Computed values

HSE06@PBE predicts that SnGeO₄ (P2₁/c) ((001) in-plane biaxial strain of +1.6%) has a calculated direct band gap of 2.174 eV.